DFT results

3R-molybdenum disulfide, Cr at the Mo position
functional: DD-RSH-CAM
remark: this method missed its lab check
highest stable charge: 0.00 e

baddeleyite-type hafnium oxide, interstitial Ti atom
functional: HSE06
remark: a lower state may be missing; this method missed its lab check
highest stable charge: 4 e

alpha-silicon nitride, Se at the N position, Wyckoff 6c, CN = 3 (Si), d_avg = 1.73 Å
functional: r²SCAN with HSE06 band edges
remark: this method missed its lab check
highest stable charge: 1 e
lowest stable charge: -3 e

zincblende gallium arsenide (F-43m, no. 216), Na at the Ga position
functional: HSE06
remark: a further charge may be stable
highest stable charge: 0.00 e
lowest stable charge: -2 e

polar orthorhombic zirconia, Li at the Zr position
functional: DD-RSH-CAM
remark: a further charge may be stable
highest stable charge: 1 e
lowest stable charge: -3 e

ordered Sc0.125Al0.875N (Cm, no. 8), Si at the N position, ordered alloy, Wyckoff position 2a, coordinated by 4 Al at an average distance of 1.94 Å
functional: HSE06
remark: not checked against measurements
highest stable charge: 5 e
lowest stable charge: -1 e

zincblende Ge0.5Si0.5, I at the Ge position
functional: DD-RSH-CAM
remark: a charge may not be stable
highest stable charge: 2 e
lowest stable charge: -1 e

tetragonal barium titanate, La at the Ba position
functional: HSE06
remark: the perfect host is probably unstable at 0 K; a further charge may be stable; this method missed its lab check
highest stable charge: 1 e
lowest stable charge: 0.00 e

3C-SiC (F-43m), Ca on C's site
functional: HSE06
highest stable charge: 4 e
lowest stable charge: 0.00 e

wurtzite cadmium sulfide, interstitial Ni atom
functional: r²SCAN+rVV10 with HSE06 band edges
remark: a lower state may be missing; a further charge may be stable
highest stable charge: 2 e
lowest stable charge: 0.00 e

Al7BN8 (Cm), Zn on Al's site, an ordered alloy, on the 4b site with 4 N neighbours at a mean 1.90 Å
functional: DD-RSH-CAM
remark: a further charge may be stable; this method missed its lab check
highest stable charge: 3 e

HfSiO4 (I41/amd), interstitial B
functional: DD-RSH-CAM
remark: a lower state may be missing; this method missed its lab check
highest stable charge: 3 e
lowest stable charge: -3 e

wurtzite BeO (P63mc), C on Be's site
functional: HSE06
remark: a further charge may be stable
highest stable charge: 2 e
lowest stable charge: -4 e

β-Ga2O3 (C2/m), Cl on O's site, on the 4i site with 3 Ga neighbours at a mean 1.91 Å
functional: r²SCAN with HSE06 band edges
remark: a further charge may be stable; this method missed its lab check
highest stable charge: 1 e
lowest stable charge: 0.00 e

aluminum antimonide (F-43m, no. 216), Si at the Al position
functional: DD-RSH-CAM
remark: this method missed its lab check
highest stable charge: 1 e
lowest stable charge: -1 e

rutile TiO2 (P42/mnm), interstitial Cr
functional: r²SCAN with HSE06 band edges
remark: a lower state may be missing; a further charge may be stable
highest stable charge: 6 e
lowest stable charge: 1 e

tetragonal magnesium fluoride, S at the F position
functional: r²SCAN with HSE06 band edges
remark: the carriers may be the host's own; a charge may not be stable; a further charge may be stable; this method missed its lab check
highest stable charge: 4 e

CuAu-ordered Ga0.5Al0.5As, Na at the Ga position, ordered phase of the alloy
functional: HSE06
highest stable charge: 0.00 e
lowest stable charge: -2 e

ordered Hf0.5Zr0.5O2 (P2_1, no. 4), Sb at the Hf position, ordered phase of the alloy
functional: HSE06
remark: this method missed its lab check
highest stable charge: 1 e
lowest stable charge: -1 e

periclase (magnesium oxide), Bi at the Mg position
functional: DD-RSH-CAM
highest stable charge: 3 e
lowest stable charge: -1 e

ordered Ga0.125Al0.875N (Cm, no. 8), Cl at the N position, chemically ordered alloy, 4b position with a first shell of 3 Al and 1 Ga at a mean radius of 1.90 Å
functional: HSE06
remark: a lower state may be missing
highest stable charge: 2 e
lowest stable charge: 0.00 e

2H-tungsten diselenide, Re at the W position
functional: DD-RSH-CAM
highest stable charge: 1 e

rhombohedral germanium telluride, Gd at the Ge position
functional: HSE06
remark: this method missed its lab check
highest stable charge: 1 e
lowest stable charge: 0.00 e

alpha-quartz silica, Pd at the Si position
functional: r²SCAN with HSE06 band edges
remark: a charge may not be stable; the carriers may be the host's own
highest stable charge: 2 e